Simulation summary

C16H12N2ClF (space group P-1), (001) surface / the study of adsorption in HSE06 (starting from r2SCAN's structures) / adsorption energy E$_{ads}$ of H$_{2}$O calculated with the HSE06 hybrid functional: -0.16 eV